Computed values

Within r²SCANh, La3CuSnSe7 (P63) is found to have a theoretical band gap of 2.24 eV.